Calculated properties

Crystal & Symmetry & Case & Theory & Remark & Result \\
\hline
Mo$_2$N(11$\bar{2}$0) surface & R$\bar{3}$m, no. 166 & 4.4-Å-thick slab & DFT-PBEsol & doubtful: it includes the strain energy of another functional's geometry & surface energy γ 3.00 J/m^2 \\
CuY$_2$KS$_4$ & Cmcm, no. 63 & Pb$_{\mathrm{Cu}}$ center, 1/4 substitution & DFT-PBEsol & doubtful & substitutional energy 3.14 eV \\
GeSb2Se4 & - & Sn substituting for Sb (site 2 of 2) in a sheet, 1 in 8 & rev-vdW-DF2 & doubtful & electron work function 5.65 eV \\
B32 ZnLi(1 1 1) surface & - & 14.0-Å-thick slab & DFT (LDA) & - & electron work function 3.08 eV \\
ordered W$_{0.5}$Mo$_{0.5}$SSe & Cm, no. 8 & freestanding sheet, 2 monolayers & GLLB-SC & - & hole eff. mass (directional harmonic avg.) 1.359 m₀ \\
CoNi2Fe & P4/mmm & - & DFT-r2SCAN & - & DOS near E$_F$ (about ±0.4 eV) 0.560 states/eV per atom; degree of spin polarisation around E$_F$ -54.12 %; largest on-site spin moment 3.037 μB \\
Ge(1 1 0) surface & Ia$\bar{3}$, no. 206 & 4.9 Å film with H-terminated surfaces & DFT (LDA) & - & surface formation energy with respect to the bulk and H$_2$ molecules 0.256 J/m^2 \\
β-Ge$_3$N$_4$ & P6$_3$/m, no. 176 & Si$_{\mathrm{Ge}}$ center, 1/12 substitution & DFT-PBE & - & substitutional energy -2.39 eV \\
MoN & P6$_3$/mmc, no. 194 & - & DFT-PBEsol & - & DOS near E$_F$ (about ±0.4 eV) 0.427 states/eV per atom \\
Al4TeSe2S & P3m1 & As substituting for Se (site 2 of 2), 1 in 8 & PBE+D3(BJ) & - & unit-cell parameter a 3.789 Å; unit cell dimension c 16.05 Å; mean distance between the dopant and its 3 nearest neighbours 2.413 Å; lattice volume change on a per-atom basis -0.940 % \\
ordered AlP$_{0.5}$Sb$_{0.5}$ & P$\bar{4}$m2, no. 115 & Si$_{\mathrm{Al}}$ center, 1/16 substitution & DFT (LDA) & - & calculated maximum gap around the Fermi energy 0.452 eV; calculated highest occupied to lowest unoccupied eigenvalue gap 0.000 eV \\
TaMoN & P4/nmm & C substituting for N, 1 in 8 & DFT (LDA) & - & DOS near E$_F$ (about ±0.4 eV) 0.283 states/eV per atom \\